Calculated properties

InGaAl2P4 [R3m], -1% biaxial strain in the (0001) plane by r2SCAN+D4 → calculated E_g 1.44 eV